According to DFT (PBEsol), C11b MoSi2 with Zn substituted on Si sites at the (112)[1-10] symmetric tilt grain boundary (one segregated atom for every 0.82 nm² of boundary) (remark: not checked against measurements) has a minimum segregation energy over all sites, relative to a substitutional site in bulk MoSi2 (negative if bound) of -0.25 eV.